Calculated properties

Calculations on Mg3NiPt2Sn3 [P-62m] with r²SCAN yield a formation energy of -0.53 eV per atom.
Calculations on MgBe4S5 [I-4] with r2SCAN, at 300 K with vibrations yield a volume at 300 K with vibrations by r2SCAN of 16.06 Å³ per atom.
Calculations on MgNiO3 [R-3] with HSE yield a calculated least direct gap of 3.19 eV.
Calculations on LaMgHg [P-62m] with r²SCAN yield a formation energy of -0.49 eV per atom.
Calculations on InTiNbO6 [P4_2nm] with r²SCAN yield an electronic permittivity of 5.79, a lowest optical vibration at Γ of -91 cm⁻¹ and a highest vibration at Γ, with the longitudinal shift of 820 cm⁻¹.
Calculations on LiAuIn4 [I422] with r2SCAN, from the optical spectrum yield a plasma energy of the free electrons of 7.62 eV.
With r2SCAN+rVV10, we obtain for Cs2AgCoF6 [Fm-3m] a net magnetic moment of 0.00 μB per atom.
Calculations on HgAlF4 [P-1] with HSE yield a calculated band gap of 4.11 eV.
With r²SCAN, we obtain for KPd3HgSe2 [R-3m] a volume of 24.6 Å³ per atom.
Calculations on Cs2CaSiTe4 [I-42m] with DD-r2SCANH with spin-orbit coupling yield an excess of the least direct gap over the band gap by DD-r2SCANH of 0.19 eV.
Calculations on AgSn3P4 [Pm-3m] with r²SCAN yield a density of 6.00 g/cm³ and a states at Fermi level of 0.345 per eV per atom.
Calculations on PdAs [P6_3/mmc] with r2SCAN+rVV10 yield a net magnetic moment of 0.00 μB per atom.